Simulation summary

Crystal & Case & Method & Remark & C 1s core-level shift (CLS) vs. gas-phase TEOS C bonded to 2 H, O and C [eV] \\
\hline
monoclinic HfO2(001) after fluorination, with 7.6 F atoms/nm² in bridge sites & C atom (in C2H5O; bonded to 2 H, O and C) of reacted Si(OEt)4 (split into C6H15O3Si (on Hf and O) and C2H5O (on Hf)), coverage 0.95 per nm² & PBEsol ΔSCF on r²SCAN+rVV10 geometries & not checked against measurements; one of several forms of this termination; the surface is metastable, as it has a lower form; other products may be lower & -0.53 \\